| Compound | System | Theory | Remark | Result |
|---|---|---|---|---|
| adsorbed C2 on Ru(0001) with preadsorbed N at 5.9 atoms/nm² | periodic surface cell of 1.02 square nanometres | RPBE//rev-vdW-DF2 | the same calculation in rev-vdW-DF2 missed its lab check on clean surfaces; the layer rearranges into a higher form than its reference, and a lower one may exist | E_f (vs. CH4(g), H2(g)) 4.44 eV; adsorption energy difference from the bare surface (positive if weaker) 0.85 eV |
| nitrogen substituting for oxygen in amorphous InGaZnO4 with a low density of 4.75 g/cm³ | O site with bonds to Ga (1.83, 1.85 Å) and Zn (1.90 Å) before defect formation, ε_F at the CBM, μ = ½E(N2) and ½E(O2) | DD-PBE0 | a learned potential made the glass; not checked against measurements, and a related check on crystals missed; a single hole may be bound too weakly; one site in one model | formation energy of the defect in the 0 charge state 4.74 eV |
| CH3C(O)CC(CH)O adsorbed on Mo(110) | - | RPBE//rev-vdW-DF2 | the same calculation in rev-vdW-DF2 missed its lab check | formation energy relative to CH4(g), H2O(g) and H2(g) 5.98 eV |